First-principles data

formula & space group & method & net magnetic moment [μB/atom] \\
\hline
sofiite (Zn2(SeO3)Cl2) & - & r²SCAN+rVV10 & 0.00 \\
ZnSiN2 & Pmc21, orthorhombic & HSE & 0.00 \\
W2O5Cl2 & Fmm2, orthorhombic & r²SCAN+D4 & 0.00 \\
MgThTe3 & Cmcm, orthorhombic & r²SCAN & 0.00 \\
TlGeIBr2 & Cm, monoclinic & r²SCAN+rVV10 & 0.00 \\
MgSeS & Pmn21 & r²SCAN+rVV10 & 0.00 \\
Ag3AuSe2 & Cmme, orthorhombic & HSE & 0.00 \\
AgCu2PSe4 & Pmn21 & r²SCAN & 0.00 \\
Zn2NCl & P21, monoclinic & r²SCAN & 0.00 \\
SrTeI & P21/c, monoclinic & r²SCAN+rVV10 & 0.00 \\
K5P3S8 & P1, triclinic & HSE06+D3 & 0.00 \\
Li2ZnS2 & P-4m2, tetragonal & r²SCAN+rVV10 & 0.00 \\